Simulation summary

rev-vdW-DF2 run on surface reaction SiBrI₂(ads) → SiBrI(ads) + I(ads) on C49-TiSi₂(021) with Si termination (lattice parameters a < c < b) (remark: the surface itself rearranges; further bonds break past the saddle) finished: Si-I distance in the transition state (breaking bond) = 3.65 Å, magnitude of the transition state's imaginary frequency (rigid slab) = 19 cm-1, net Bader charge on the adsorbate in the transition state = -0.80 e, zero-point correction to the forward barrier = 0.00 eV